Compound  Symmetry  Case  Functional  Result
orthorhombic MgZrCo<sub>2</sub>Ni<sub>2</sub>  Imm2  1 + 1 superlattice  HLE17  net moment 0.34 μB per atom
monoclinic LaGaTeSe  Pm  4 + 4 superlattice  r2SCAN  energy of formation -1.41 eV per atom
orthorhombic Sc<sub>2</sub>Zr<sub>3</sub>Ti<sub>3</sub>P<sub>4</sub>  Pmn2<sub>1</sub>  2 + 2 superlattice  r2SCAN  density of states within about 0.4 eV of the Fermi level 0.673 states/eV per atom
InAl2NAs2  P3m1  -  revTPSS  calculated band gap 0.00 eV